Simulation summary

Within PBEsol, In₂NP in Pmc2₁, orthorhombic (+2% [100] uniaxial strain, lateral dimensions fixed) is found to have a total energy per atom referenced to zero strain of 3.600 meV/atom and a uniaxial stress (tension positive) of 2.855 GPa.
Within PBE+D4, a free-standing 2D crystal of diantimony trisulfide (Sb₂S₃) (-0.8% uniaxial strain along the shortest lattice vector) is found to have an electron affinity (EA) of 4.9 eV.
ScAl₃O₆ in Cm, monoclinic was studied in r2SCAN (remark: doubtful), where its electron effective mass equals 1.47 m_e.
diantimony tritelluride (Sb₂Te₃) in C2/c, monoclinic was studied in LDA, where its density of states N(E) averaged over approximately EF ± 0.2 eV equals 0.368 states/eV per atom.
Within PET-MAD-S 1.6 (machine-learned potential), SnGeSi₂O₈ in P1, triclinic (biaxially strained by -0.5% in the (001) plane) is found to have a cell volume per atom of 15 Å³/atom.
MgCd₅S₆ in P3m1, trigonal was studied in HSE06@PBE, where its calculated energy gap equals 2.3 eV.
TaNb₂P₃ in Immm, orthorhombic was studied in r2SCAN+rVV10, where its density of states N(E) averaged over approximately EF ± 0.2 eV equals 0.638 states/eV per atom.
baddeleyite-type titanium(IV) oxide in P2₁/c, monoclinic was studied in PBEsol (remark: doubtful), where its E_f equals -3.1 eV/atom. In experiments on TiO2 (phase not stated), the formation enthalpy is -939.7 kJ/mol (298.15 K).